formula, symmetry, theory, remark, net magnetic moment [μB/atom]
Au5Cu3, "P4/mmm, #123", DFT (r2SCAN), -, 0.00
B3V2, "Cmcm, #63", DFT (r2SCAN), -, 0.00
Al2Zr3, "P42/mnm, #136", DFT (r2SCAN), the magnetic order is undecided, 0.05
Cu8MoO32V7, "P1, #1", r2SCAN+U+rVV10, the magnetic order is undecided, 0.02
Heusler AuCuZn2, "Fm-3m, #225", DFT (r2SCAN), -, 0.00
Al5Ti, "Cmmm, #65", DFT (r2SCAN), -, 0.00
GeScV, "I4/mmm, #139", DFT (PBEsol), -, 0.00
N2ScTi2, "C2/m, #12", DFT (r2SCAN), -, 0.00